delta-AuSn, uniaxially strained by +1% along [1-100] by DFT-r2SCAN -> lattice parameter c 5.577 angstrom, ρ$_{calc}$ 11.39 g/cc, average nearest-neighbor distance 2.834 angstrom, longest Au–X distance (X = first-shell neighbor) 2.885 angstrom, mean transverse normal strain -0.373 % [measured: unstrained AuSn (δ, P63/mmc): a = 4.323, c = 5.517 Å, density 11700 kg/m³]